Calculations on Ba$_{2}$ZrTiO$_{6}$ in P4mm with DFT (PBEsol) yield an energy relative to the Fm-3m structure of 1.94 meV/atom.